{"formula": "trigonal niobium indium sulfide (NbIn8S)", "sg": "P-3m1, #164", "xc": "r2SCAN", "formation enthalpy [eV atom⁻¹]": -0.2}
{"formula": "orthorhombic Ti3N3Br2Cl", "sg": "Pmm2, #25", "xc": "r2SCAN+D3", "average volume per atom [Å³ per atom]": 18}
{"formula": "orthorhombic iron tungsten oxide (Fe2WO6)", "sg": "Fdd2, #43", "xc": "r2SCAN+U", "density [g/cm^3]": 6.26, "E_compound − E_competing phases [meV atom⁻¹]": 155}
{"formula": "hexagonal Y-Fe-Co compound Y2Fe8Co9", "sg": "P6/mmm, #191", "xc": "r2SCAN", "density [g/cm^3]": 7.68, "E_compound − E_competing phases [meV atom⁻¹]": 140, "E_coh per atom [eV atom⁻¹]": 4.69, "DOS at the Fermi level [per eV per atom]": 0.43}
{"formula": "LiBe(SO4)F", "sg": "P-1", "xc": "HSE06", "magnetic moment [μB per atom]": 0.0}
{"formula": "tetragonal sodium uranium fluoride (Na3UF7)", "sg": "P41, #76", "xc": "r2SCAN+U", "formation enthalpy [eV atom⁻¹]": -3.5}
{"formula": "SrAlSnH", "sg": "P63mc", "xc": "r2SCAN", "density [g/cm^3]": 4.22, "E_compound − E_competing phases [meV atom⁻¹]": 90, "E_coh per atom [eV atom⁻¹]": 3.20}
{"formula": "monoclinic Ti4Nb2Te6Se3", "sg": "Cm, #8", "xc": "r2SCAN+D4", "density [g/cm^3]": 6.33, "E_compound − E_competing phases [meV atom⁻¹]": 91, "DOS at the Fermi level [per eV per atom]": 0.24}